| Formula | Symmetry | System | Functional | Remark | Result |
|---|---|---|---|---|---|
| Ru(CH3C(CH2)C(CH2)CH2) adsorbed on Al-terminated RuAl(100) | - | - | r2SCAN+rVV10//rev-vdW-DF2 | the same calculation in rev-vdW-DF2 missed its lab check | formation energy (against Ru(s), CH4(g) and H2(g)) 6.20 eV |
| Nb2C | Pnma | - | rev-vdW-DF2 | not checked against measurements | harmonic free energy of formation at 200 °C -0.533 eV/atom; harmonic free energy of formation at 300 °C -0.528 eV/atom; harmonic free energy of formation at 400 °C -0.523 eV/atom |
| indium(III) phosphide (InP) | F-43m | ordered alloy with Ga substituting for 1 of 8 In atoms, neutral In7GaP8 cell of symmetry F-43m, in shear on (111) along [11-2], other stresses relaxed | DFT-r2SCAN | - | true shear stress (at 1.4% shear strain) 0.39 GPa; true shear stress (at 3.5% shear strain) 0.95 GPa; true shear stress (at 7% shear strain) 1.77 GPa; true shear stress (at 10.5% shear strain) 2.48 GPa; true shear stress (at 14% shear strain) 3.08 GPa; true shear stress (at 17.5% shear strain) 3.58 GPa |
| NaCl-type AlN with zinc substituting for 12.5% of the cations and charge-balancing vacancies at 4.17% of the nitrogen positions | - | stress-free, one quasi-random Al42Zn6N46 cell | r2SCAN+rVV10 | - | effective coordination number of Al 5.7; mean bond length of Al 2.016 Å; effective coordination number of Zn 5.3; mean bond length of Zn 2.099 Å; effective coordination number of N 5.8; mean bond length of N 2.024 Å |
| adsorbate-free Ir (111) facet | - | I atom (in HfI3; bonded to Hf, and to Ir of the surface; one of 3 alike) of reacted HfI4 (split into HfI3 (on Ir) and I (on Ir)), coverage 0.98 per nm² | RPBE ΔSCF on r2SCAN+rVV10 geometries | its lab check passed, but had no case like this; other products may be lower | core-level I 3d5/2 binding energy (from the Fermi level, calibrated to one measured line) 619.47 eV |
| the reaction AlFI* → AlI* + F* on Al-terminated Al3Ta(110) | - | - | rev-vdW-DF2 | this method puts whole depositions too far uphill; the surface itself rearranges | reaction energy (each species adsorbed separately) 0.55 eV |
| Si dangling bond (backed by three O) with B in place of the Si near the interface of SiO2 on Si(001) | - | 3.1 Å into the amorphous SiO2 from interface 1 | DFT-HSE06 | one site in one model; shallow levels aren't counted | stable charge across the gap of Si 0.00 e |
| monoclinic HfO2 | P21/c | Ag on Hf's site, net spin 0 μB at charge -1 and 1 μB at charge -2 | DFT-HSE06 | such values missed their lab check | relaxation energy (charge -1, from the geometry of charge -2) 1.16 eV; Huang Rhys factor (charge -1, from the geometry of charge -2) 34; effective phonon energy (charge -1, along the -1/-2 configuration coordinate) 29 meV; relaxation energy (charge -2, from the geometry of charge -1) 1.25 eV; Huang Rhys factor (charge -2, from the geometry of charge -1) 40; effective phonon energy (charge -2, along the -1/-2 configuration coordinate) 26 meV |
| Zn at the symmetric [1-210] tilt grain boundary with (10-12) boundary plane in hcp Ru | - | one solute atom per 0.69 nm² | RPBE | only its sign in r2SCAN was checked against measurements | Rice-Wang change in the work of separation per solute atom (negative if embrittling) (solute at its most stable site on either fracture surface) -1.22 eV |
| Cu2O(100) with 5.6 bridging OH per 100 Å² (model for the native oxide on copper) | - | reaction butanal → butanal* (bound by its C and its O), 1.43 nm² cell | HSE06-D3(BJ)//r2SCAN+rVV10 | not checked against measurements | reaction energy (from the separated reactants to the adsorbed products) -0.95 eV |
| (OH + H)/Si(100)-(2×1) (one pair per dimer, all OH on one side of the row) | - | C atom (in CHF2; bonded to H and 2 F, and to O of the surface) of reacted CF2 (turned into CHF2 (with H from the slab, on O)), coverage 0.85 per nm² | PBEsol ΔSCF on r2SCAN+rVV10 geometries | not checked against measurements; other products may be lower; less sure, as electrons probably drifted into a level that the hole pulls down | core-level C 1s binding-energy shift (relative to C bonded to 2 F in gaseous CF2) -2.97 eV |
| bare (111) face of copper | - | reaction RuO4 → RuO3* + O* at a full inhibitor layer of (dimethylamino)dimethyl(octyl)silane (bound by SiMe2(nOct)(NMe2) → SiC12H28N* + ½ H2; 1.3 per nm²), 1.48 nm² cell, gas at 10 Pa | transition-state theory on rev-vdW-DF2//r2SCAN+rVV10 | not checked against measurements; the product can fall back, so it assumes a further step that takes 1 s; with estimated vibrations | log10 of the net rate per site in s⁻¹, ignoring competing reactions (150 °C) -9.5; log10 of the net rate per site in s⁻¹, ignoring competing reactions (250 °C) -7.5; log10 of the net rate per site in s⁻¹, ignoring competing reactions (350 °C) -6.2 |
| EtNH2 adsorbed on β-Si3N4(0001) with 6.0 NH2 and 6.0 NH per nm² | - | coverage 0.67 per nm², intact | r2SCAN+rVV10 | - | net Bader charge on the adsorbate -0.01 e; vacuum level shift on adsorption 0.12 eV |
| Re_3 cluster on graphene | - | lowest form found, unreacted with the surface | r2SCAN+rVV10 | this method missed its lab check | binding energy per atom against isolated adatoms (positive if bound) 2.86 eV; energy to detach one atom as an isolated adatom 3.96 eV; energy per atom relative to the bulk metal 4.89 eV; binding energy per atom against free atoms (positive if bound) 3.07 eV |
| an isolated pair of neutral C and Mo atoms | - | lowest electronic state found, spin-unrestricted | scalar-relativistic r2SCAN | - | net number of unpaired spins (0.125 Å apart) 0.00; net number of unpaired spins (0.15 Å apart) 0.00; net number of unpaired spins (0.2 Å apart) 0.00; net number of unpaired spins (0.25 Å apart) 0.00; net number of unpaired spins (0.3 Å apart) 0.00; net number of unpaired spins (0.35 Å apart) 0.00 |
| loss of one H atom from adsorbed CH3CHCHC to the W(110) surface, leaving CH2CHCHC* and H* | - | - | r2SCAN+rVV10//rev-vdW-DF2 | the same calculation in rev-vdW-DF2 missed its lab check | activation barrier from the adsorbed reactant 0.48 eV |
| gaseous TiCp(NMe2)3⁺ | - | doublet, cation of: (cyclopentadienyl)tris(dimethylamido)titanium | ωB97X-D3(BJ) | - | zero-point energy 9.088 eV |
| AlN(10-10) surface with each top-layer Al capped by one NH2 and each top-layer N by one H | - | band of the symmetric N-H stretch of weakly hydrogen-bonded NH2 bonded to Al (3 modes per cell) at the reacting site after the step N-H* + HfCl4 → N-HfCl3* + HCl, 0.9 nm² cell | r2SCAN+rVV10 | noisy force constants; the product may have lower forms | Cartesian force constant between the bond's two atoms (along the bond) 40.7 eV/Å² |
| dried a-SiO2 slab with a free OH coverage of 1.4 nm⁻² and strained Si exposed at the surface | - | C atom (in CF2; bonded to 2 F, and to O and Si of the surface) of reacted CF2 (inserted into a surface Si-O bond), coverage 0.69 per nm² | PBEsol ΔSCF on r2SCAN+rVV10 geometries | its lab check passed, but had no case like this; one small patch, and a learned potential made the glass; the surface is metastable, as it has a lower form; other products may be lower | core-level C 1s binding energy (from the vacuum level of the adsorbate-free surface, calibrated to one measured line) 296.36 eV |
| amorphous InGaZnO4 quenched at 270 K/ps | - | O atom (bonded to 1 In and 3 Ga; 2.94 Å from the defect) at interstitial H (charge -1; as H on metal; nearest metals Zn at 1.6 Å, In at 1.9 Å, Zn at 2.9 Å, In at 3.1 Å and Ga at 3.2 Å) | HSE06 on r2SCAN geometries | such values missed their lab check; a learned potential made the glass; usually not the lowest form at this charge | quadrupole coupling C_Q of ¹⁷O 1.08 MHz |
| adsorbate-free Mo (110) facet | - | C atom (in C5H4; bonded to H and 2 C, and to Mo of the surface; one of 2 alike) of the adsorbed product of the step C5H5* → C5H4* + H* (earlier: Cp is adsorbed alone), coverage 0.89 per nm² | RPBE ΔSCF on r2SCAN+rVV10 geometries | not checked against measurements; the product may have lower forms | core-level C 1s binding-energy shift (relative to C bonded to H and 2 C in gaseous CpH, 1.35 and 1.46 Å from its heavy neighbours, after adding the adsorbate-free surface's work function) -1.18 eV |
| amorphous In-Ga-Zn oxide (In:Ga:Zn = 1:1:2) | - | H atom (of a hydroxyl; nearest O at 0.981 and 1.94 Å; its O has Zn at 1.95 Å (which has 4 O), Ga at 2.04 Å (5 O), In at 2.62 Å (4 O)) at interstitial H (charge -1; as a hydroxyl; nearest metals Zn at 2.4 Å, Ga at 2.6 Å, Ga at 2.7 Å, Zn at 3.0 Å and Ga at 3.0 Å) | LAK on r2SCAN geometries | such values missed their lab check, which had only other elements; a learned potential made the glass; metals trap two of the electrons, and in HSE06 such forms are almost never as stable as charge +1 | quadrupole coupling C_Q of ²H 0.246 MHz; field-gradient asymmetry η 0.05 |
| amorphous oxide with a metal composition of In:Ga:Zn = 4:2:3 | - | In atom (bonded to 5 O; 2.59 Å from the defect) at interstitial H (charge +1; as a hydroxyl; nearest metals Zn at 2.4 Å, In at 2.5 Å, Zn at 2.5 Å, In at 2.6 Å and In at 2.6 Å) | LAK on r2SCAN geometries | such values missed their lab check, which had only other elements; a learned potential made the glass; the sign means little, as η is near 1 | quadrupole coupling C_Q of ¹¹⁵In -196 MHz |
| the reaction Rh(PF3)* → Rh* + PF3* on Rh(111) | - | - | harmonic transition-state theory on r2SCAN+rVV10//rev-vdW-DF2 | the same calculation in rev-vdW-DF2 missed its lab check on barriers; the slab's lower magnetic state isn't used | log10 of the forward rate constant in s⁻¹ (200 °C) 11.6; log10 of the forward rate constant in s⁻¹ (300 °C) 11.7; log10 of the forward rate constant in s⁻¹ (400 °C) 11.8; log10 of the backward rate constant in s⁻¹ (300 °C, per site at unit coverages) 10.6 |
| OH-terminated amorphous Al2O3 (7.2 OH nm⁻²) | - | reaction [C2H3O2]* + Mo(C6H6)2 → [C2H3O2]Mo(C6H6)* + C6H6 at a full inhibitor layer of acetic acid (bound by AcOH + OH* → C2H3O2* + H2O; 5.4 per nm²), less one molecule per cell,, 1.11 nm² cell, gas at 10 Pa | transition-state theory on HSE06-D3(BJ)//r2SCAN+rVV10 | not checked against measurements; a lower path may exist; from a constrained structure, not a true saddle; one patch of a glass that a learned potential made; the constraint may raise the top; the reference layer relaxed to a lower form; the slab has a lower form; the true top may be higher; with estimated vibrations | Arrhenius activation energy of the reaction from the adsorbed state (250 °C) 2.62 eV; log10 of the rate constant of the reaction from the adsorbed state in s⁻¹ (250 °C) -13.6 |
| ferroelectric lithium metatantalate | - | Si in an interstitial position (Si(i)) | DFT-HSE06 | this charge state isn't settled | distance from the Si atom to its nearest neighbour, O (charge +2) 1.65 Å |
| gaseous TaOBr2⁻ | - | singlet, anion of: dibromooxotantalum | ωB97X-D3(BJ) | - | Ta-O distance 1.719 Å; Ta-Br distance (center to ligand) 2.501 Å; Br-Ta-Br angle 136 degrees; Br-Ta-O angle 112 degrees |
| TiN(111), with a full layer of NH in the places of the next N | - | reaction N-TiCl3* + NH3 → N-TiCl2(NH2)* + HCl (co-reactant's ligand exchange; following N-H* + TiCl4 → N-TiCl3* + HCl; the grafted Ti is bonded to one N and two NH of the surface), 0.93 nm² cell | transition-state theory on rev-vdW-DF2//r2SCAN+rVV10 | r2SCAN+rVV10 missed its lab check on barriers; a lower path may exist; the products lie above the transition state | log10 of the rate constant of crossing the barrier in s⁻¹ (from the adsorbed state, 300 °C) 0.6; log10 of the rate constant of crossing the barrier in s⁻¹ (from the adsorbed state, 400 °C) 2.4 |
| monoclinic (P21/c) HfO2 with Ce on 12.5% of the cation sites, with the dopants clustered on neighbouring sites | - | stress-free, Hf28Ce4O64 cell | DFT-PBEsol | not checked against measurements | mean optical permittivity 5.26 |
| second transition state in the aqueous cleavage of the Si-H bond of Si(OH)2F-H by water | - | 3 further explicit waters, in pure water, associative path; at this point: Si-H breaks and H transfer | ωB97M-V/SMD//B3LYP-D4 | - | Si-H Wiberg bond order (bond to the leaving group) 0.31; intrinsic atomic orbital charge on the central Si 1.88 e; intrinsic atomic orbital charge on the leaving H -0.24 e |
| CH2C(CH)N on Al-terminated θ-CuAl2(001) | - | - | RPBE//rev-vdW-DF2 | the same calculation in rev-vdW-DF2 missed its lab check; the surface itself rearranges | formation energy (against CH4(g), NH3(g) and H2(g)) 4.02 eV |
| atomic S adsorbed on bare anatase TiO2(101) | - | coverage 0.86 per nm² | r2SCAN+rVV10 | - | deformation energy of the surface 1.03 eV; interaction energy of the deformed adsorbate and surface -2.91 eV; nonlocal dispersion term of the adsorption energy -0.15 eV; zero-point energy change on adsorption 0.05 eV; highest harmonic wavenumber of the adsorbate 858 cm-1 |